DFT results

- clean NiAl(110) slab, surface Al atom (bonded to 6 Ni and Al, and to 2 F of the adsorbate; 0.3 Å above the adsorbate-free surface's top heavy atom) beside reacted SF4 (split into S (on Al and Ni), 2 × F (on Al and Ni) and 2 × F (on Al)), coverage = 1.08/nm2: r2SCAN ΔSCF on r2SCAN+rVV10 geometries (remark: its lab check passed, but had no case like this; other products may be lower) Al 2p3/2 core-level shift with respect to the substrate line 0.96 eV, initial-state term of ΔEB(Al 2p3/2) relative to the substrate line 0.78 eV, core-hole screening contribution to the Al 2p3/2 BE shift relative to the substrate signal 0.18 eV
- clean RuAl(110) slab, surface Al atom (bonded to 6 Ru and 2 Al, and to O of the adsorbate; 0.1 Å above the adsorbate-free surface's top heavy atom) beside intact adsorbed hexafluoroacetylacetone (enol), coverage = 1.00/nm2: PBEsol ΔSCF on r2SCAN+rVV10 geometries (remark: its lab check passed, but had no case like this) Al 2p3/2 core-level shift with respect to the substrate line 0.70 eV
- amorphous Al₂O₃ with 7.2 F atoms/nm², surface Al atom (bonded to 3 O and F, and to Cl of the adsorbate; 1.4 Å below the adsorbate-free surface's top heavy atom) beside intact adsorbed BCl3, coverage = 0.90/nm2: PBEsol ΔSCF on r2SCAN+rVV10 geometries (remark: its lab check passed, but had no case like this; one small patch, and a learned potential made the glass; the surface is metastable, as it has a lower form; partly dissociated, with a bond stretched by over 18%; at best metastable, as a reacted form is lower; a bond of the surface opens) Al 2p3/2 core-level shift with respect to the substrate line 0.40 eV
- bare AlN(10-10), surface Al atom (bonded to 3 N, and to Ru of the adsorbate; 0.2 Å below the adsorbate-free surface's top heavy atom; one of 2 alike) beside intact adsorbed RuCp2, coverage 1.08 per nm²: HSE06 ΔSCF on r2SCAN+rVV10 geometries (remark: its lab check passed, but had no case like this; partly dissociated, with a bond stretched by over 18%) Al 2p3/2 core-level shift with respect to the substrate line 0.84 eV
- a-SiO₂ with OH coverage of 4.1 nm⁻², Al atom (bonded to H and 2 C, and to O of the surface) of intact adsorbed AlHMe2, coverage = 0.69/nm2: r2SCAN ΔSCF on r2SCAN+rVV10 geometries (remark: not checked against measurements; one small patch, and a learned potential made the glass; the surface is metastable, as it has a lower form; at best metastable, as a reacted form is lower) core-level Al 2p3/2 binding-energy shift (relative to Al bonded to H and 2 C in gaseous AlHMe2) -1.63 eV, initial-state part of the Al 2p3/2 shift (relative to Al bonded to H and 2 C in gaseous AlHMe2) -0.69 eV, final-state (screening) part of the Al 2p3/2 shift (relative to Al bonded to H and 2 C in gaseous AlHMe2) -0.94 eV